Computed values

[DFT-r2SCAN] Y2AlN3 (Pnma): ΔH_f = -1.65 eV atom⁻¹